DFT results

At the DD-r2SCAN level, a nearest-neighbor C_{Si}–S_{C} pair in 4H-silicon carbide (most favourable atomic arrangement for each defect charge) (remark: not checked against measurements) shows a donor level (0/+) above E_v of 2.52 eV, a pressure coefficient of ε(+1/0) − E_V of -1 meV/GPa and a pressure derivative of the (+1/0) level depth below the conduction-band minimum of 4 meV/GPa.

At the HSE06//r2SCAN+rVV10 level, a single Pd atom adsorbed on the pristine β-Si₃N₄(0001) surface (remark: the same calculation in r2SCAN+rVV10 missed its lab check on barriers; the surface is metastable, as it has a lower form) shows a surface migration energy by the hopping mechanism, easiest direction of 1.990 eV.